[binary-encounter-Bethe (BEB) theory on G0W0 levels//ωB97X-D3(BJ)] gaseous Ga(NEt2)3, name: tris(diethylamido)gallium (remark: not checked against measurements): peak position of the electron-impact ionization cross section = 74 eV
[r2SCAN molecular dynamics] α-cristobalite SiO2(101), 4.9 nm⁻² F, + 4.9 nm⁻² HF, recoil ejection of H from the surface, kick along the outward normal to the H atom and not to its ligands, which has 1 H-F bond to the surface or its ligands and lies 1.16 Å below the highest atom, 1.63 nm² cell at 0 K, one trajectory after a recoil of 7.445 eV, the departing fragment being the kicked atoms with any ligands that hung on them, less any that have broken away: restoring force on the departing fragment at 28.71 fs = 0.09 eV/Å
[RPBE//r2SCAN+rVV10] sphalerite-type ZnS(110) with one H2S per topmost Zn, of which one third are split into SH and H, etch step *Zn + *SH + HF(g) + NH3(g) → *Zn-F + H2S(g) + NH3(g) (HF turning SH into H2S, with NH3 as the proton's relay), 1.22 nm² cell (remark: not checked against measurements): co-adsorption energy of both molecules before reaction (negative if bound) = -0.58 eV, reaction energy at infinite separation of both reactants and products = -0.10 eV
[PBEsol on r2SCAN geometries] HfC (Fm-3m), Mg diffusion via vacancies, on Hf's site, paired with a vacancy of Hf (remark: not checked against measurements): vacancy–solute binding energy, positive for attraction = 1.59 eV
[DFT-r2SCAN] amorphous In-Zn mixed oxide with a molar In-to-Zn ratio of 1:2, In atom (bonded to 6 O; to 5 O without the defect; 2.78 Å from the defect) at interstitial H (charge +1; as a hydroxyl; nearest metals Zn at 2.3 Å, In at 2.5 Å, In at 2.6 Å, In at 2.8 Å and In at 2.9 Å) (remark: such values missed their lab check, which had only other elements; a learned potential made the glass): QCC C_Q for In-115 = -344 MHz, asymmetry parameter η of the electric field gradient tensor = 0.67
[RPBE] supported Pd_2 cluster on bare TaC(100), lowest form found, unreacted with the surface (remark: the same calculation in r2SCAN+rVV10 missed its lab check; this method wrongly makes the bulk metal magnetic): E_f/atom, referenced to the bulk metal = 0.25 eV
[ωB97M-V/SMD//B3LYP-D4 with no outer waters] [Ir(C5H7O2)(H2O)4]²⁺ dissolved in water, octahedral, singlet, ligand bound by 2 carbonyl O; ligand, in any protonation state: acetylacetonate: IAO partial charge of Ir = 1.37 e, intrinsic atomic orbital charge on the acetylacetonate ligand = -0.31 e, average H2O ligand charge (IAO) = 0.24 e, IAO partial charge of the most positively charged hydrogen atom = 0.453 e
[r2SCAN-D4/SMD//B3LYP-D4] aqueous reaction SiF3-N(SiH3)2 + H3PO4 + H3O⁺ (Si–N cleavage, silicon nitride cluster model), 3 further explicit waters, etchant at 1 mol/L, its parts already together, associative path (remark: this method missed its lab check; ωB97M-V's Si-N barriers are far below those from measured etch rates): activation free energy at 25 °C (largest rise from the reactants or any earlier minimum) = 43.0 kJ/mol, common logarithm of the transition-state theory (TST) rate per bond per second with 1 molar pre-associated etchant at 25 °C = 5.3
[rev-vdW-DF2] Ni_4 on clean Si(100)-p(2×2) with buckled dimers, lowest form found, unreacted with the surface (remark: the same calculation in r2SCAN+rVV10 missed its lab check; may include a change of the surface itself; an atom lies within the surface; the lowest form lies wholly beneath the top layer; rests on an intact structure that is metastable against reacting with the surface; the flat form may be barely stable, or a saddle; the flat form isn't level): average adatom–adatom binding energy per atom of the cluster, isolated-adatom reference (positive = attractive) = -0.45 eV
[DFT-PBEsol] H diffusion along the coincidence interface of Cu(111) with N-terminated wurtzite AlN(000-1), matched at 13:9 surface cells, rotated by 13.9°, AlN strained by -2.2% and -2.2% (remark: the same calculation in r2SCAN missed its lab check; an idealized interface; some host atoms leave their sites in the lowest form; the cell's two interfaces act on each other across the thin layer): energy barrier for interstitial hydrogen migration parallel to [-101] = 0.96 eV, energy barrier for interstitial hydrogen migration parallel to [1-21] = 0.96 eV
[transition-state theory with Eckart tunneling on PBE0-D3(BJ)//ωB97X-D3(BJ)] gas-phase proton-transfer reaction AlCl2F + HF → AlClF2 + HCl (remark: the same calculation in ωB97M-V missed its lab check on rates; in ωB97M-V at 300 °C it's limited by collisions, so only an upper bound; overstated, as the saddle lies below the reactants): log10 of the bimolecular rate constant in cm³/(molecule·s) at 100 °C (high-pressure limit) = -9.3, log10 of the bimolecular rate constant in cm³/(molecule·s) at 200 °C (high-pressure limit) = -9.2, log10 of the bimolecular rate constant in cm³/(molecule·s) at 300 °C (high-pressure limit) = -9.3, log10 of the bimolecular rate constant in cm³/(molecule·s) at 400 °C (high-pressure limit) = -9.5
[a mean-field microkinetic model on r2SCAN+rVV10//rev-vdW-DF2 (worse than guessing on published processes)] thermal atomic layer deposition of Pt on Pt(111) using Pt(CH3)2(cod) followed by O2 and then H2, doses: 10 Pa for 2 s then 100 Pa for 10 s then 100 Pa for 10 s, with 5 s purges, cod: 1,5-cyclooctadiene (remark: this model missed its lab check; the precursor already loosens a ligand as it lands; the model has no sink for the precursor's carbon, so any that stays limits growth; no growth of Pt; that may be false, as this functional puts deposition too far uphill): net GPC (Pt, 100 °C) = 0.00 atoms/nm²